Calculated properties

amorphous InGaZnO4, O atom (bonded to 1 In and 3 Zn; 3.82 Å from the defect) at interstitial H (charge -1; as H on metal; nearest metals Zn at 1.6 Å, Zn at 1.7 Å, Zn at 3.0 Å, Ga at 3.1 Å and Zn at 3.2 Å); HSE06 on r2SCAN geometries (remark: such values missed their lab check; a learned potential made the glass; usually not the lowest form at this charge); C_Q(¹⁷O) 3.93 MHz